Simulation summary

- Zn2Mg2SeTe3 [R3m, #160]: r2SCAN+D3(BJ) electron effective mass m* 0.15 m_0
- Mg4P2O [I4/mmm, #139]: DFT (PBEsol) electron effective mass m* 0.31 m_0
- NaSr2LaSe4 [P2/m]: DFT (PBEsol) electron effective mass m* 0.45 m_0
- Li2Cu2TiS4 (lithium copper titanium sulfide) [I-42m, #121]: DFT (PBEsol) electron effective mass m* 1.70 m_0